ReSSe in Cm, monoclinic; r²SCAN+D3(BJ); mean Re-site bond distance (CN = 6) 2.462 angstrom
Re3SSe5 in Cm; r²SCAN+rVV10; mean Re-site bond distance (CN = 6) 2.509 angstrom
Re4Se3Te5 in Cm; r²SCAN+rVV10; mean Re-site bond distance (CN = 6) 2.649 angstrom
Rh3ReAs4 in Pm, monoclinic; r2SCAN; mean Re-site bond distance (CN = 6) 2.536 angstrom
ReMo3SSe7 in Pm, monoclinic; r²SCAN+D3(BJ); mean Re-site bond distance (CN = 6) 2.491 angstrom
Hf2ReS5Te in Cm, monoclinic; r²SCAN+D3(BJ); mean Re-site bond distance (CN = 6) 2.535 angstrom